DFT results

The reaction Si-C + HF → Si-F + H-C of one molecule with one Si-C bond in amorphous hydrogenated silicon carbonitride (a-SiCN:H) containing 21 at.% hydrogen (Si₄₆N₃₂C₂₆H₂₈ model) (at one 1.88 Å bond picked as typical, with the attacked Si bonded to 4 C, and the leaving C to 1 H and 3 Si at angles of 92°, 113° and 137° to the bond) was studied in r²SCAN on r²SCAN+rVV10 geometries (remark: the same calculation in r2SCAN+rVV10 missed its lab check on reaction energies; the glass is a bond-switching model; this glass's gap and easiest reactions may be those of defects), where its energy of the product minus that of the free molecule plus the empty glass equals 0.36 eV.
Within transition-state theory on HSE06-D3(BJ)//r²SCAN+rVV10, the reaction BuNH2 → C4H10N* + H* (by N-H scission, opening one of the surface's Si-O bonds; BuNH2 = butylamine) on methylated amorphous SiO2 (a model of SiOCH), with 2.8 Si-CH3 and 1.4 OH per nm² (1.45 nm² cell, gas at 10 Pa) (remark: r2SCAN+rVV10 missed its lab check on sticking probabilities; a lower path may exist; one patch of a glass that a learned potential made; the product can fall back, so it assumes a further step that takes 1 s; the slab may have a lower form; with estimated vibrations) is found to have a log10(net TOF / s⁻¹) at 150 °C, without competing reactions of -8.6, a log10(net TOF / s⁻¹) at 250 °C, without competing reactions of -9.3, a log10(net TOF / s⁻¹) at 350 °C, without competing reactions of -10.1 and a log10(net TOF / s⁻¹) at 450 °C, without competing reactions of -10.7.
A C atom (bonded to H and 2 O) of intact adsorbed HCOOH on amorphous InGaZnO₄ with a surface OH density of 6.9 nm⁻² (coverage 0.86 per nm²) was studied in HSE06 ΔSCF on r²SCAN+rVV10 geometries (remark: its lab check passed, but had no case like this; one small patch, and a learned potential made the glass; the surface is metastable, as it has a lower form; less sure, as electrons probably drifted into a level that the hole pulls down), where its C 1s core ionization energy (relative to the vacuum level of the surface with no adsorbate, calibrated using one experimental peak) equals 294.43 eV.
Within r²SCAN+rVV10, atomic Cl adsorbed on fluorinated β-Ga2O3(010), with 2.9 terminal F and 8.7 bridging F per nm² (coverage 0.73 per nm²) (remark: the surface is metastable, as it has a lower form) is found to have an E_def,surf of 0.32 eV, an adsorbate-surface interaction energy relative to the deformed fragments of -1.29 eV, a nonlocal dispersion component of E_ads of -0.14 eV, an adsorption-induced change in zero-point energy of 0.03 eV and a harmonic wavenumber of the highest-frequency adsorbate mode of 279 cm⁻¹.
the gas-phase reaction Ni(tmeda)Cl₂ + SiH₂Cl₂ → NiH(tmeda)Cl + SiHCl₃ (tmeda: tetramethylethylenediamine) was studied in r²SCAN-D4//ωB97X-D3(BJ) (remark: not checked against measurements; the saddle lies below the separated products), where its enthalpic barrier at 298 K from infinitely separated reactants along the triplet reaction path equals 24.9 kJ mol⁻¹.
Within HSE06 on r²SCAN+rVV10 geometries, La:Hf₀.₅Zr₀.₅O₂ in the antipolar Pbca phase, 6.25 cation% La, with compensating V_O on 1.56% of O sites (clamped to the polar phase's (001) plane at -1% biaxial strain, in its own lowest orientation, one quasi-random Hf15Zr15La2O63 cell) (remark: not checked against measurements) is found to have a theoretical bandgap energy (counting any defect levels) of 5.2 eV.
(cyclopentadienyl)tris(dimethylamido)hafnium adsorbed on a full inhibitor layer of butyltrihydroxysilane (bound by Si(nBu)(OH)3 + OH* → SiC4H11O3* + H2O; 4.2 per nm²) on amorphous HfO2 with 6.7 OH per nm² (1.19 nm² cell, gas at 10 Pa) was studied in transition-state theory on rev-vdW-DF2//r²SCAN+rVV10 (remark: not checked against measurements; one patch of a glass that a learned potential made; the reference layer relaxed to a lower form; with estimated vibrations), where its log10 θ_mol,eq (fractional, non-reactive) at 250 °C equals -9.8.
Within r2SCAN, the Shockley partial with its Burgers vector at 30° to the dislocation line in ZnTe (F-43m, no. 216) (Burgers vector 1/6⟨112⟩, line along ⟨110⟩, glide plane (111), core structure: glide set, unreconstructed, dipole array with cores 20 Å apart) (remark: this method missed its lab check) is found to have an average excess core energy per unit length of the Te and Zn cores over the most stable r2SCAN structure of 0.004 eV/Å.
the gas-phase adduct of TaF₅ with CH₃OH preceding protonolysis to Ta(CH₃O)F₄ and HF (singlet) was studied in r²SCAN-D4//ωB97X-D3(BJ) (remark: not checked against measurements), where its H − H(separated reactants) at 298 K equals -104.2 kJ mol⁻¹.
Within r²SCAN+rVV10, an inhibitor layer of 2,2,6,6-tetramethyl-3,5-heptanedione (enol) (bound by Hthd + NH2* → C11H19O2* + NH3) on amorphous Si3N4 with 4.3 NH2 and 4.3 NH per nm² (1.16 nm² cell, 0.9 molecules per nm²) (remark: one patch of a glass that a learned potential made; the slab has a lower form; this layer may not form) is found to have a mean d(O-Si) of the bonds to the surface of 1.67 angstrom, a mean q_B of the largest adsorbed fragment of each molecule of -0.87 e and a change in the cell's dipole moment from the uninhibited surface (positive if its positive end points outward) of 0.03 e Å.
Within PBEsol on r²SCAN+rVV10 geometries, an Y_Hf–V_O pair at the 180° domain wall lying in the (100) plane of the polar o-phase (Pca2₁) of HfO₂ (with the tetragonal pattern kept and the polar layers in register, charge +1, defect at (0.5, 0, 0.5) and (0.25, -0.25, 0.75) of the non-polar parent's cell, 3-fold O site, one defect per 51 Å² of wall, wall moving with oxygen staying in its cation tetrahedron) (remark: not checked against measurements; depends on the cell's width) is found to have a barrier to domain-wall motion in the defect-free reference, same wall area of 0.321 eV.
Within r2SCAN, TiN (Fm-3m, no. 225) (under a constant hydrostatic pressure of 8 GPa, in shear on (110) along [1-10], other stresses relaxed, stress and strain counted from the hydrostatic state) is found to have a minimum phonon frequency over q-points commensurate with a small supercell at a shear strain of 10.5% (excluding acoustic modes at Γ, imaginary given as negative) of 2.66 THz.
SnO₂:Bi (P42/mnm, 4.17% of the Sn sublattice, [Bi] = 1.1×10²¹ cm⁻³) (periodic array of neutral dopants, at the undoped r2SCAN lattice, no spin-orbit coupling) was studied in HSE06 on r²SCAN geometries (remark: not checked against measurements), where its theoretical mean energy of the majority-spin Bi s level in the gap (above the valence band edge) equals 1.84 eV, its theoretical bottom of the majority-spin Bi s level in the gap (above the valence band edge) equals 1.71 eV, its theoretical top of the majority-spin Bi s level in the gap (above the valence band edge) equals 1.93 eV, its filling of the majority-spin Bi s level in the gap equals 100 % and its share on Bi of the majority-spin Bi s level in the gap equals 33 %.
Within PBEsol on HSE06 geometries, the B–Ga complex (B_Si–Ga_Si) in Si (charge -1, spin 1/2, about C3v symmetry, nucleus: Si with 1 B at 2.05 Å and 3 Si at 2.39 to 2.40 Å, 2.05 Å from the atom with the most spin, mean of 3 alike) (remark: probably depends on the cell's size; rough, as it's sensitive to the k-mesh; the isotropic part lacks core polarization) is found to have an isotropic hyperfine constant a(²⁹Si) of 4.26 MHz and an anisotropic ²⁹Si hyperfine constant b (A∥ = a + 2b) of -1.39 MHz.
Within HSE06, an O vacancy near the interface of Si2N2O on Si(001) (2.3 Å into the amorphous Si2N2O from interface 2, at a site bonded to 2 Si) (remark: one site in one model; one charge is only metastable; includes a wider rearrangement of the stack; this method missed its lab check; includes rebonding) is found to have a configuration coordinate displacement ΔQ for the +2/+1 transition of 4.6 amu^½ Å.
gaseous Al(O)H (name: hydridooxoaluminium) was studied in ωB97M-V//ωB97X-D3(BJ), where its O 2p weight in the hole orbital created by vertical ionization equals 86 %, its Al 3p weight in the hole orbital created by vertical ionization equals 12 % and its hole-orbital RMS radius (vertical ionisation) equals 1.1 angstrom.
The reaction Zr(NMe2)4 → C8H23N4Zr* + H* (by C-H scission; Zr(NMe2)4 = tetrakis(dimethylamido)zirconium) at a full inhibitor layer of (dimethylamino)trimethylsilane (bound by SiMe3(NMe2) → SiC5H14N* + ½ H2; 2.0 per nm²) on clean (110) facet of W (1.48 nm² cell, gas at 10 Pa) was studied in transition-state theory on optB88-vdW//r²SCAN+rVV10 (remark: not checked against measurements; a product has no bond to the surface, and might desorb; an unconfirmed saddle; assumes that the H is carried off; the inhibitors move aside, over an unknown barrier; with estimated vibrations), where its log10(net TOF / s⁻¹) at 150 °C, without competing reactions equals -6.7, its log10(net TOF / s⁻¹) at 250 °C, without competing reactions equals -6.9 and its log10(net TOF / s⁻¹) at 350 °C, without competing reactions equals -6.9.
Within r2SCAN, Ta (Im-3m) (in tension along [100], other stresses relaxed) is found to have a spacing of the Ta-Ta neighbours stretched most by the load at 12.5% strain in tension of 3.716 angstrom, a spacing of the Ta-Ta neighbours stretched most by the load at 15% strain in tension of 3.798 angstrom, a spacing of the Ta-Ta neighbours stretched most by the load at 16.4% strain in tension of 3.845 angstrom, a spacing of the Ta-Ta neighbours stretched most by the load at 17.5% strain in tension of 3.881 angstrom, a spacing of the Ta-Ta neighbours stretched most by the load at 18.1% strain in tension of 3.901 angstrom and a spacing of the Ta-Ta neighbours stretched most by the load at 18.8% strain in tension of 3.922 angstrom.
Cu diffusion by exchange with a vacancy in NbN (P-6m2, no. 187) (on N's site, paired with a vacancy of N) was studied in r2SCAN (remark: this method missed its lab check), where its Q at fixed vacancy concentration equals 2.23 eV.
Within r2SCAN, S on the Cu site at the metastable symmetric Σ5 [001] tilt boundary with (310) boundary plane in θ-CuAl₂ (substituting on the most open Cu site, one solute atom per 0.91 nm²) (remark: not checked against measurements; the solute relaxes over 1 Å off that site) is found to have an E_seg relative to a substitutional site in bulk CuAl₂ (negative if bound) of -1.47 eV.
HCl* + * → Cl* + H* on Ni/Si-terminated NiSi(111), with * a surface site was studied in RPBE//rev-vdW-DF2 (remark: not checked against measurements), where its ΔE of reaction with adsorbates at infinite separation equals -1.82 eV.
Within rev-vdW-DF2, SiH₃SiHSiH₃(ads) → SiH₃SiH(ads) + SiH₃(ads) on CoSi₂(111) with Si termination (remark: this method missed its lab check; a bond is so stretched that an adsorbate may be little more than its pieces; the saddle has no imaginary mode on a rigid slab) is found to have an E_TS − E_IS, with the adsorbed reactant as initial state of 0.14 eV.
Within r²SCAN+rVV10//rev-vdW-DF2, an adlayer of NiCp on Si-terminated NiSi2(111) (1.15 nm² cell) (remark: not checked against measurements; may be too high, as it was run without spin) is found to have an adsorbate formation energy averaged over the layer, 0.9 nm⁻², with chemical potentials set by Ni(s), CH₄(g) and H₂(g) of 5.27 eV, an adsorbate formation energy averaged over the layer, 1.7 nm⁻², with chemical potentials set by Ni(s), CH₄(g) and H₂(g) of 5.22 eV, an adsorbate formation energy averaged over the layer, 2.6 nm⁻², with chemical potentials set by Ni(s), CH₄(g) and H₂(g) of 5.21 eV, an adsorbate formation energy averaged over the layer, 3.5 nm⁻², with chemical potentials set by Ni(s), CH₄(g) and H₂(g) of 5.59 eV and an adsorbate formation energy averaged over the layer, 5.2 nm⁻², with chemical potentials set by Ni(s), CH₄(g) and H₂(g) of 6.60 eV.
the transition state of the gas-phase oxidative addition Ru(tmm)(CO)2 + Si2H6 → Ru(SiH3)2(tmm)(CO)2 (singlet path; tmm: trimethylenemethane) was studied in ωB97X-D3(BJ), where its breaking Si–Si bond length equals 2.36 angstrom, its Si-Si Mayer bond order (breaking bond) equals 0.86, its Ru-Si distance (shorter forming bond) equals 2.83 Å, its Ru-Si Mayer bond order (shorter forming bond) equals 0.25, its Ru-Si distance (longer forming bond) equals 3.04 Å and its Ru-Si Mayer bond order (longer forming bond) equals 0.16.